DFT results

a shorted capacitor of polar (Pca21) HfO2 (111) between Cr(111) electrodes, 6 cation planes thick, bcc Cr strained to fit the film, abrupt single-domain model, polarization counted from cubic fluorite, at the interface that the polarization points away from by r²SCAN+rVV10 (remark: not checked against measurements; the electrode is strained by up to 5.6%) -> N_contacts/A for O(film)–Cr(electrode) 15.6 per nm², minimum O(film)–Cr(electrode) interatomic distance d_min 1.90 angstrom, mean contact distance between the film's oxygen and the electrode's chromium atoms 2.03 angstrom, N_contacts/A for Hf(film)–Cr(electrode) 31.2 per nm², minimum Hf(film)–Cr(electrode) interatomic distance d_min 2.82 angstrom, mean contact distance between the film's hafnium and the electrode's chromium atoms 3.30 angstrom